DFT results

Calculations on CoFCl in P21/m, no. 11 (spins 90° spiral) with LDA+U (remark: doubtful: the run may have ended in a false, metastable or unconverged electronic or spin state) yield a highest spin moment of any atom of 2.487 Bohr magnetons and a total energy relative to the calculation initialised with parallel magnetic moments of 96.44 meV per Co atom.